Simulation summary

crystal & system & theory & remark & molecular adsorption energy (negative if bound) [eV] \\
\hline
non-crystalline SiO$_{2}$ with 4.1 surface OH groups per square nanometer & H2O adsorbed on a full inhibitor layer of benzotriazole (bound by benzotriazole + OH* → C6H4N3* + H2O; 2.1 per nm²), supercell area of 1.45 nm² & HSE06-D3(BJ)//r2SCAN+rVV10 & r2SCAN+rVV10 missed its lab check on layers' densities and losses; one patch of a glass that a learned potential made; the slab has a lower form & -0.63 \\